Ac2NiMnO6 in R-3 by r²SCAN+U → magnetisation 0.48 T, lead of parallel spins over the best other order 42 meV per magnetic atom
Gd2Ni2O5 in Pmc21 by r²SCAN+U (remark: the magnetic order is undecided) → magnetisation 0.00 T, lead of parallel spins over the best other order -42 meV per magnetic atom
ferrosoferric oxide (Fe3O4) in P2/m by r²SCAN+U → magnetisation 0.00 T, lead of parallel spins over the best other order -172 meV per magnetic atom [observed: Fe3O4 (magnetite, Fd-3m): saturation magnetisation 0.603 T (298 K)]